Simulation summary

## tetragonal Ir4Cr(001) surface [No. 87], film thickness 7.5 Å
DFT (PBEsol) results
workfunction: 5.4 eV

## Mo2WO8, free-standing 2D crystal
AM05 results
workfunction: 5.6 eV

## cubic PdBi2(110) surface [No. 225], film thickness 14.3 Å
MGGAC results
workfunction: 4.4 eV

## InZnNi4Hf2, thin (10-10)-oriented layer, ~7 Å thick, outermost Ni replaced by Co
HSE06 hybrid DFT results
workfunction: 4.2 eV

## RhPt5 [Cmmm], (100) surface, 9.7 Å film
r2SCAN+SOC results
workfunction: 5.6 eV

## tetragonal Au4Mn3(110) surface [No. 139], film thickness 9.3 Å
DFT (PBEsol) results
remark: not the ground state
workfunction: 4.8 eV

## Ni3Rh2, thin (001)-oriented layer, thickness ≈ 13 Å, indexed as {110} in the underlying cubic cell, Pt substituted for the outermost Ni
HSE06 hybrid DFT results
remark: doubtful
workfunction: 5.1 eV

## orthorhombic Al5GaCo6(010) surface [No. 65], film thickness 12.0 Å
DFT (PBEsol) results
workfunction: 4.9 eV

## delafossite CuYO2(10-10) surface [No. 166], film thickness 7.1 Å
DFT-LDA results
workfunction: 4.7 eV

## trigonal IrRu2(10-10) surface [No. 164], film thickness 9.4 Å
r2SCAN meta-GGA results
workfunction: 5.0 eV

## rhombohedral Cu4AgPt2(11-20) surface [No. 160], film thickness 4.0 Å
r2SCAN+D3(BJ) results
workfunction: 4.7 eV

## tetragonal Ga3Nb5(101) surface [No. 140], film thickness 11.3 Å
r2SCAN+SOC results
workfunction: 4.0 eV

## tetragonal Nb2Ti2ZrN5(110) surface [No. 107], film thickness 8.7 Å
HSE06 hybrid DFT results
workfunction: 2.4 eV

## monoclinic AlAg6(001) surface [No. 12], film thickness 12.6 Å
r2SCAN+D3(BJ)-ATM results
workfunction: 4.0 eV

## PtNiCu3 [Imm2], (110) surface, 8.4 Å film
HSE06 hybrid DFT results
workfunction: 4.9 eV

## HfTi3Cu2 [P4mm], (110) surface, 6.3 Å film
vdW-DF3-opt1 results
workfunction: 4.1 eV